| formula | symmetry | system | method | remark | surface energy [J/m²] |
|---|---|---|---|---|---|
| CdBe4Te5 | P-4m2, tetragonal | (201)-oriented surface | r²SCAN+rVV10 | perhaps lowered by a distortion | 0.54 |